Simulation summary

Calculations on monoclinic Ti₂TaNbCu₈ (C2/m, No. 12) with HISS yield a volume of 13.3 Å³ per atom.
With MACE-MPA-0 (machine-learned potential), we obtain for Pb2Sn2SeTe3 (R3m) (-0.5% biaxial strain in the (0001) plane) an energy relative to the unstrained cell of 0.264 meV/atom and a mean in-plane stress, positive in tension of -0.255 GPa.
With r2SCAN+rVV10, we obtain for trigonal TiHfSSe₃ (P3m1, No. 156) (0.5 GPa) a density of states within about 0.2 eV of the Fermi level of 0.101 states/eV per atom.
With PBEsol, we obtain for cubic HfAuIn (F-43m, No. 216) a bulk modulus of 126 GPa.